Simulation summary

[PBEsol] Rb2Au2SeS in Amm2: orientationally averaged electronic relative permittivity εr,∞ = 4.745, long-wavelength refractive index n∞ averaged over polarisation directions = 2.178
[r2SCAN+D3(BJ)-ATM] LiCa2PSe in P4/mmm: orientationally averaged electronic relative permittivity εr,∞ = 6.022, long-wavelength refractive index n∞ averaged over polarisation directions = 2.454
[r2SCAN+D3(BJ)] Ba3SrNb2O9 in P-3m1: orientationally averaged electronic relative permittivity εr,∞ = 4.263, long-wavelength refractive index n∞ averaged over polarisation directions = 2.065, optical birefringence (extraordinary minus ordinary) = -0.075
[r2SCAN] Ca4PSbBr2 in P2/m (remark: doubtful): orientationally averaged electronic relative permittivity εr,∞ = 5.498, long-wavelength refractive index n∞ averaged over polarisation directions = 2.345
[PBEsol] CaCdBr2 in R-3m: orientationally averaged electronic relative permittivity εr,∞ = 4.247, long-wavelength refractive index n∞ averaged over polarisation directions = 2.061, optical birefringence (extraordinary minus ordinary) = -0.348
[r2SCAN] HgGaAlTeSe3 in P1: orientationally averaged electronic relative permittivity εr,∞ = 7.365, long-wavelength refractive index n∞ averaged over polarisation directions = 2.714
[PBEsol] K3AuSeS in R3c: orientationally averaged electronic relative permittivity εr,∞ = 3.728, long-wavelength refractive index n∞ averaged over polarisation directions = 1.931, optical birefringence (extraordinary minus ordinary) = 0.379
[r2SCAN] Zr2Pt2GaSb in I-42d, +0.8% uniaxial strain along [110] (remark: doubtful): orientationally averaged electronic relative permittivity εr,∞ = 16.16, long-wavelength refractive index n∞ averaged over polarisation directions = 4.020
[PBEsol] anti-Ruddlesden-Popper Ca4Sb2O in I4/mmm (remark: doubtful): orientationally averaged electronic relative permittivity εr,∞ = 9.264, long-wavelength refractive index n∞ averaged over polarisation directions = 3.044